{"formula": "first intermediate in the aqueous cleavage of the B-N bond of B(OH)2-NHBH2 (a cluster model of boron nitride) by water", "case": "3 further explicit waters, in pure water, associative path; at this point: adduct", "xc": "ωB97M-V/SMD//B3LYP-D4", "remark": "a structure keeps a stray imaginary mode", "WBI of the B–N bond to the leaving group": 0.78, "IAO charge on the central B atom [e]": 0.87, "leaving-nitrogen IAO charge [e]": -0.81}
{"formula": "first transition state in the aqueous cleavage of the B-N bond of B(NH2)2-NHB(NH2)2 (a cluster model of boron nitride) by HF", "case": "3 further explicit waters, etchant at 1 mol/L, associative path; at this point: B-F forms", "xc": "ωB97M-V/SMD//B3LYP-D4", "WBI of the B–N bond to the leaving group": 1.02, "IAO charge on the central B atom [e]": 0.78, "leaving-nitrogen IAO charge [e]": -0.84, "Wiberg index of the developing B···F bond": 0.24}
{"formula": "fourth transition state in the aqueous cleavage of the B-N bond of B(NH2)2-NHB(NH2)2 (a cluster model of boron nitride) by water (helped by H3PO4)", "case": "3 further explicit waters, etchant at 1 mol/L, associative path; at this point: 3 H transfers", "xc": "ωB97M-V/SMD//B3LYP-D4", "WBI of the B–N bond to the leaving group": 0.67, "IAO charge on the central B atom [e]": 0.81, "leaving-nitrogen IAO charge [e]": -0.71}